Simulation summary

1. unsupported (100) nanosheet comprising 8 cationic layers of t-HfO₂ (P42/nmc), top and bottom surfaces each with 3 additional O bonded as peroxide per 37 Å² in-plane cell, indices in the 3.6 × 3.6 × 5.2 Å basis: r2SCAN+rVV10 (remark: not checked against measurements; it may have no barrier to the lower form; only metastable) mean bond length of peroxide O bound to 3 cations (at the face with the higher vacuum level) 2.19 Å, mean Bader charge of peroxide O bound to 3 cations (at the face with the higher vacuum level) -0.80 e